Calculated properties

We ran PBEsol on the band of the free O-H stretch of hydrogen-bonded OH2 bonded to La (one mode per cell) at the reacting site after the step La-O-H* + Hf(NMe2)4 → La-O-Hf(NMe2)3* + HNMe2 (earlier: LaCp3 binds at O-H and loses Cp as CpH, then H2O replaces the grafted group's Cp with OH, releasing CpH (twice)) on SiO₂(101) (α-cristobalite, 4.9 single silanols/nm²) (cell covering 1.6 square nanometres) (remark: not checked against measurements; another conformer than in r2SCAN+rVV10; other bonds also changed, which the equation doesn't show; the product may have lower forms; rough, from few k-points) and found that its IR band intensity per simulation cell (sum over both field directions parallel to the surface) is 51 km/mol.
We ran r2SCAN+rVV10 on the band of the antisymmetric deformation of SiH3 bonded to Si (2 modes per cell) at the reacting site after the step SiH4(g) → SiH3* + H* (at two neighbouring top atoms (bare Si and bare Si)) on otherwise H-covered Si(111) (1.2 nm² cell) (remark: not checked against measurements; the product may have lower forms) and found that its absolute IR intensity A per cell (E-field perpendicular to the surface) is 0.0 km/mol.